{"formula": "Si", "sg": "Ia-3", "xc": "SG4", "lowest optical phonon at the zone centre (negative if imaginary) [cm⁻¹]": 132.6}
{"formula": "hexagonal BaSbSi", "sg": "P-6m2", "xc": "DFT (PBEsol)", "lowest optical phonon at the zone centre (negative if imaginary) [cm⁻¹]": 78.62}
{"formula": "orthorhombic AgYPbS₂Se", "sg": "Cmcm", "case": "same cell size and shape as BaYAgS₂Se", "xc": "r2SCAN meta-GGA", "lowest optical phonon at the zone centre (negative if imaginary) [cm⁻¹]": -60.27}
{"formula": "tetragonal Al₃Mo₄Ti", "sg": "I4/mmm", "xc": "DFT (PBEsol)", "lowest optical phonon at the zone centre (negative if imaginary) [cm⁻¹]": 95.63}
{"formula": "monoclinic TiHf₃O₈", "sg": "C2/m", "xc": "HSE06 hybrid DFT", "lowest optical phonon at the zone centre (negative if imaginary) [cm⁻¹]": 76.40}
{"formula": "monoclinic AuAs", "sg": "P2₁/m", "xc": "PET-OMat-S (machine-learned potential)", "lowest optical phonon at the zone centre (negative if imaginary) [cm⁻¹]": 32.62}
{"formula": "Hg4SSe3", "sg": "Cm", "xc": "Stillinger-Weber (force field)", "lowest optical phonon at the zone centre (negative if imaginary) [cm⁻¹]": 47.17}
{"formula": "TiIrPtAu", "sg": "Pmmm", "xc": "r2SCAN meta-GGA", "lowest optical phonon at the zone centre (negative if imaginary) [cm⁻¹]": 78.32}